First-principles data

1. ScCu<sub>5</sub> (P6/mmm): DFT-PBEsol elastic tensor component C<sub>33</sub> 242.8 GPa, elastic tensor component C<sub>44</sub> 52.49 GPa, orientationally averaged unscreened plasma frequency 5.438 eV, ω<sub>p</sub> (basal plane) 4.279 eV, ω<sub>p</sub> ∥ c 7.217 eV, direction-averaged ρλ 9.675 10⁻¹⁶ Ω m²
2. PtCd3 (P4/mmm): DFT (r2SCAN) elastic tensor component C<sub>33</sub> 93.57 GPa, elastic tensor component C<sub>44</sub> 12.86 GPa, Poisson's ratio from the Hill-averaged bulk and shear moduli 0.417, longitudinal wave speed c<sub>L</sub> in a polycrystal 3.007 km/s
3. BaFe<sub>2</sub>PAs (I4mm): DFT-PBEsol elastic tensor component C<sub>33</sub> 106.4 GPa, elastic tensor component C<sub>44</sub> 56.34 GPa, Poisson's ratio from the Hill-averaged bulk and shear moduli 0.254, longitudinal wave speed c<sub>L</sub> in a polycrystal 5.019 km/s, polycrystalline transverse sound velocity 2.881 km/s, Debye temperature from elastic constants 363.8 K
4. NbPd<sub>2</sub>Zn<sub>3</sub> (P4mm): DFT-PBEsol elastic tensor component C<sub>33</sub> 165.9 GPa, elastic tensor component C<sub>44</sub> 94.29 GPa, Poisson's ratio from the Hill-averaged bulk and shear moduli 0.327, longitudinal wave speed c<sub>L</sub> in a polycrystal 4.843 km/s, polycrystalline transverse sound velocity 2.455 km/s, Debye temperature from elastic constants 336.4 K
5. CaPtSn<sub>2</sub>Si (I4mm): DFT (r2SCAN) elastic tensor component C<sub>33</sub> 123.7 GPa, elastic tensor component C<sub>44</sub> 31.04 GPa, Poisson's ratio from the Hill-averaged bulk and shear moduli 0.348, longitudinal wave speed c<sub>L</sub> in a polycrystal 4.011 km/s, polycrystalline transverse sound velocity 1.938 km/s, Debye temperature from elastic constants 229.4 K
6. InGaAlN<sub>3</sub> (P3m1): DFT-PBEsol elastic tensor component C<sub>33</sub> 359.0 GPa, elastic tensor component C<sub>44</sub> 66.58 GPa, Poisson's ratio from the Hill-averaged bulk and shear moduli 0.290, Vickers hardness (empirical model) 12.38 GPa, longitudinal wave speed c<sub>L</sub> in a polycrystal 7.000 km/s, polycrystalline transverse sound velocity 3.805 km/s
7. Mg2CuAlSe4 (I-42m): AM05 elastic tensor component C<sub>33</sub> 76.90 GPa, elastic tensor component C<sub>44</sub> 26.22 GPa, Poisson's ratio from the Hill-averaged bulk and shear moduli 0.338, longitudinal wave speed c<sub>L</sub> in a polycrystal 4.583 km/s, polycrystalline transverse sound velocity 2.267 km/s, Debye temperature from elastic constants 263.2 K
8. SrCuSF (P4/nmm): DFT (r2SCAN) elastic tensor component C<sub>33</sub> 105.1 GPa, elastic tensor component C<sub>44</sub> 44.08 GPa, Poisson's ratio from the Hill-averaged bulk and shear moduli 0.283, longitudinal wave speed c<sub>L</sub> in a polycrystal 5.007 km/s, polycrystalline transverse sound velocity 2.756 km/s, Debye temperature from elastic constants 357.1 K
9. Mg<sub>4</sub>Rh<sub>3</sub>Ni (R-3m): DFT-PBEsol elastic tensor component C<sub>33</sub> 231.4 GPa, elastic tensor component C<sub>44</sub> 52.05 GPa, Poisson's ratio from the Hill-averaged bulk and shear moduli 0.286, longitudinal wave speed c<sub>L</sub> in a polycrystal 5.471 km/s, polycrystalline transverse sound velocity 2.996 km/s, Debye temperature from elastic constants 408.9 K
10. BeCu<sub>2</sub>SiS<sub>4</sub> (I-42m): DFT-PBEsol elastic tensor component C<sub>33</sub> 137.6 GPa, elastic tensor component C<sub>44</sub> 57.83 GPa, Poisson's ratio from the Hill-averaged bulk and shear moduli 0.306, longitudinal wave speed c<sub>L</sub> in a polycrystal 6.429 km/s, polycrystalline transverse sound velocity 3.400 km/s, Debye temperature from elastic constants 446.2 K
11. Ag<sub>2</sub>TeI<sub>6</sub> (R-3): HSE06+D3(BJ) elastic tensor component C<sub>33</sub> 28.99 GPa, elastic tensor component C<sub>44</sub> 9.08 GPa, Poisson's ratio from the Hill-averaged bulk and shear moduli 0.304
12. Nb3MoS5Se3 (P3m1): rVV10 elastic tensor component C<sub>33</sub> 57.77 GPa, elastic tensor component C<sub>44</sub> 6.00 GPa, Poisson's ratio from the Hill-averaged bulk and shear moduli 0.305
13. Pb<sub>3</sub>SnSeTe<sub>3</sub> (P4/mmm): GAM elastic tensor component C<sub>33</sub> 74.64 GPa, elastic tensor component C<sub>44</sub> 13.12 GPa, Poisson's ratio from the Hill-averaged bulk and shear moduli 0.239, longitudinal wave speed c<sub>L</sub> in a polycrystal 2.922 km/s, polycrystalline transverse sound velocity 1.711 km/s, Debye temperature from elastic constants 170.1 K
14. InCu<sub>3</sub>O<sub>2</sub> (R-3m): DFT (r2SCAN) elastic tensor component C<sub>33</sub> 80.91 GPa, elastic tensor component C<sub>44</sub> 4.35 GPa, Poisson's ratio from the Hill-averaged bulk and shear moduli 0.421, longitudinal wave speed c<sub>L</sub> in a polycrystal 3.380 km/s, polycrystalline transverse sound velocity 1.246 km/s, Debye temperature from elastic constants 168.0 K
15. Y<sub>2</sub>HfP<sub>3</sub> (I4/mmm): DFT-PBEsol elastic tensor component C<sub>33</sub> 280.2 GPa, elastic tensor component C<sub>44</sub> 53.03 GPa, orientationally averaged unscreened plasma frequency 4.518 eV, ω<sub>p</sub> (basal plane) 4.493 eV, ω<sub>p</sub> ∥ c 4.567 eV, direction-averaged ρλ 19.57 10⁻¹⁶ Ω m²
16. Sc<sub>3</sub>VRu<sub>4</sub> (P4/mmm): hybrid DFT (HSE06) elastic tensor component C<sub>33</sub> 338.6 GPa, elastic tensor component C<sub>44</sub> 72.82 GPa, Poisson's ratio from the Hill-averaged bulk and shear moduli 0.286, longitudinal wave speed c<sub>L</sub> in a polycrystal 6.188 km/s, polycrystalline transverse sound velocity 3.389 km/s, Debye temperature from elastic constants 452.5 K
17. MgYZn<sub>2</sub>Pb (I-4m2): hybrid DFT (HSE06) elastic tensor component C<sub>33</sub> 117.5 GPa, elastic tensor component C<sub>44</sub> 36.32 GPa, Poisson's ratio from the Hill-averaged bulk and shear moduli 0.257, longitudinal wave speed c<sub>L</sub> in a polycrystal 3.941 km/s, polycrystalline transverse sound velocity 2.254 km/s, Debye temperature from elastic constants 266.5 K
18. TiZrSn<sub>2</sub>Bi<sub>2</sub> (P4mm): DFT-PBEsol elastic tensor component C<sub>33</sub> 167.0 GPa, elastic tensor component C<sub>44</sub> 53.70 GPa, Poisson's ratio from the Hill-averaged bulk and shear moduli 0.232, longitudinal wave speed c<sub>L</sub> in a polycrystal 4.170 km/s, polycrystalline transverse sound velocity 2.462 km/s, Debye temperature from elastic constants 284.0 K
19. MgTiSe<sub>3</sub> (R-3): DFT-PBEsol elastic tensor component C<sub>33</sub> 99.81 GPa, elastic tensor component C<sub>44</sub> 26.71 GPa, Poisson's ratio from the Hill-averaged bulk and shear moduli 0.314, longitudinal wave speed c<sub>L</sub> in a polycrystal 4.614 km/s, polycrystalline transverse sound velocity 2.401 km/s, Debye temperature from elastic constants 287.0 K
20. Cd<sub>2</sub>SnSiBi<sub>4</sub> (I-42m): DFT-PBEsol elastic tensor component C<sub>33</sub> 49.02 GPa, elastic tensor component C<sub>44</sub> 12.19 GPa, Poisson's ratio from the Hill-averaged bulk and shear moduli 0.389, longitudinal wave speed c<sub>L</sub> in a polycrystal 2.701 km/s, polycrystalline transverse sound velocity 1.152 km/s, Debye temperature from elastic constants 118.2 K
21. MgGa<sub>2</sub>Te<sub>4</sub> (P-42m): DFT-PBEsol elastic tensor component C<sub>33</sub> 37.84 GPa, elastic tensor component C<sub>44</sub> 16.69 GPa, Poisson's ratio from the Hill-averaged bulk and shear moduli 0.297, longitudinal wave speed c<sub>L</sub> in a polycrystal 3.179 km/s, polycrystalline transverse sound velocity 1.707 km/s, Debye temperature from elastic constants 179.8 K
22. Ni<sub>2</sub>CuGa<sub>3</sub> (P-3m1): DFT-PBEsol elastic tensor component C<sub>33</sub> 260.2 GPa, elastic tensor component C<sub>44</sub> 37.74 GPa, Poisson's ratio from the Hill-averaged bulk and shear moduli 0.379, longitudinal wave speed c<sub>L</sub> in a polycrystal 4.918 km/s, polycrystalline transverse sound velocity 2.174 km/s, Debye temperature from elastic constants 317.4 K
23. LuZr<sub>2</sub>N<sub>3</sub> (P-3m1): DFT (r2SCAN) elastic tensor component C<sub>33</sub> 438.4 GPa, elastic tensor component C<sub>44</sub> 179.2 GPa, Poisson's ratio from the Hill-averaged bulk and shear moduli 0.219, longitudinal wave speed c<sub>L</sub> in a polycrystal 7.138 km/s, polycrystalline transverse sound velocity 4.281 km/s, Debye temperature from elastic constants 609.5 K
24. In2Ga3N5 (I-4m2): DFT-PBEsol elastic tensor component C<sub>33</sub> 229.3 GPa, elastic tensor component C<sub>44</sub> 105.2 GPa, Poisson's ratio from the Hill-averaged bulk and shear moduli 0.296, Vickers hardness (empirical model) 11.70 GPa, longitudinal wave speed c<sub>L</sub> in a polycrystal 6.388 km/s, polycrystalline transverse sound velocity 3.440 km/s